First-principles data

Crystal, Case, Functional, Remark, ²H quadrupole coupling constant C_Q [MHz], Asymmetry parameter η of the electric field gradient tensor
amorphous InGaZnO₄, "H atom (neighbours Zn at 1.66 Å (which has 3 O), Zn at 1.72 Å (3 O); nearest O at 2.91 and 2.95 Å) at an O vacancy holding two H (charge +2; as one H on metal and a hydroxyl; the missing O was bonded to 1 Ga and 3 Zn; nearest metals Zn at 1.8 Å, Zn at 1.9 Å, Zn at 2.7 Å, Ga at 3.1 Å and In at 3.4 Å)", DFT-r2SCAN, "such values missed their lab check, which had only other elements; a learned potential made the glass; the sign means little, as η is near 1", -0.041, 0.96